Formula	Symmetry	Case	Method	Remark	Density of states N(E) averaged over approximately E_F ± 0.4 eV [states/eV per atom]
α-bismuth	-	Pb_Bi center, 1 in 32	DFT-LDA	doubtful	0.294
In2B2As3Sb	Cm	neutral In vacancy (next to 2 As and 2 Sb), 48-atom cell	N12	-	0.091
Mg₄IrNiIn₂ intermetallic	P-6m2	Ag_Mg center (next to 3 In, 3 Ir, 4 Mg and 1 Ni), 1 in 16	DFT (r2SCAN)	-	0.444
ZrV3C4	R-3m	neutral V vacancy (site 1 of 2), 32-atom cell	DFT-LDA	-	0.443
Pd₄Au₃Al intermetallic	I4/mmm	neutral Au_Al center, 32-atom cell	DFT (PBEsol)	-	0.578
ScIrCoIn intermetallic	F-43m	-	hybrid DFT (HSE06)	-	0.222
2H-niobium disulphide	-	Re_Nb center, 12.5% Re	GFN1-xTB (tight binding)	doubtful: it relaxed to a cell whose proportions differ from the given one's by over 8%	0.844
yttrium zirconium antimonide Y₂ZrSb₃	I4/mmm	Bi_Sb center (next to 2 Y and 4 Zr), 1 in 15	DFT-LDA	-	0.390